Simulation summary

Calculations on a sheet of TiSn2S6 (space group C2/m) (2 layers) with r²SCAN+D3(BJ) yield an E_vac − E_CBM of 5.9 eV.
Calculations on monoclinic TiW4 (space group C2/m) with PBE yield a shortest interatomic distance of 2.727 Å.
Calculations on a two-dimensional crystal of rhombohedral MoSeTe (space group R3m) (N = 3 layers) with rSCAN yield a calculated minimum vertical band gap of 0.384 eV.
Calculations on InSi2VO8 (space group I-4m2) with PBE yield a calculated largest gap near EF of 1.034 eV and a calculated energy of the lowest unoccupied state relative to the highest occupied state of 1.034 eV.
Calculations on an Ir_Sb^{0} center in cubic IrSb3 (space group Im-3) (32-atom simulation cell) with PBEsol yield a calculated energy of the lowest unoccupied state relative to the highest occupied state of 0.077 eV.
Calculations on cubic ordered Al0.25Ga0.75Sb (space group P-43m) with optB88-vdW yield a calculated energy of the lowest unoccupied state relative to the highest occupied state of 0.000 eV.
Calculations on NiRuAl2 (space group P4/mmm) with PBE yield an atomic volume of 13 Å³/atom.
Calculations on the (001) surface plane of orthorhombic PtSi (6.0 Å slab) with PET-OMAD-S (machine-learned potential) yield a surface energy per unit area of 1.6 J m-2.